DFT results

Within rev-vdW-DF2, NbBr5* on Si-terminated NbSi2(10-12) (remark: this method missed its lab check on binding energies; some starts fell apart, so it may be short-lived) is found to have a harmonic free energy of adsorption at 10 Pa (200 °C) of -1.45 eV, a harmonic free energy of adsorption at 10 Pa (300 °C) of -1.17 eV and a harmonic free energy of adsorption at 10 Pa (400 °C) of -0.88 eV.
the gas-phase reaction BMe2(OMe) → BMe(OMe) + Me was studied in a collision-limit estimate on CCSD(T)//PBE0-D3(BJ) (remark: not checked against measurements), where its log10 of an upper bound on the high-pressure rate constant in s⁻¹ (200 °C) equals -28.3, its log10 of an upper bound on the high-pressure rate constant in s⁻¹ (300 °C) equals -20.1 and its log10 of an upper bound on the high-pressure rate constant in s⁻¹ (400 °C) equals -14.4.